In-Ga-Zn oxide (amorphous, 2:1:1 metal atomic ratio), O atom (bonded to 1 Ga and 2 Zn; 2.87 Å from the defect) at an O vacancy holding one H (charge -1; as H on metal; the missing O was bonded to 3 In and 1 Zn; nearest metals Zn at 1.9 Å, In at 2.2 Å, In at 2.2 Å, In at 2.8 Å and Zn at 3.5 Å) by r2SCAN meta-GGA (remark: such values missed their lab check; a learned potential made the glass; it may ionize in a larger cell; metals trap two of the electrons, and in HSE06 such forms are almost never as stable as charge +1) => quadrupole coupling C_Q of ¹⁷O -4.99 MHz, field-gradient asymmetry η 0.74